Simulation summary

We ran r2SCAN meta-GGA on strontium silver germanide (Sr3Ag2Ge3) (Cmcm, no. 63) and found that its interband ε2 (0.5 eV) is 20, its interband ε2 (0.75 eV) is 17, its interband ε2 (1 eV) is 9.0, its interband ε2 (1.25 eV) is 9.5, its interband ε2 (1.5 eV) is 12 and its interband ε2 (2 eV) is 15.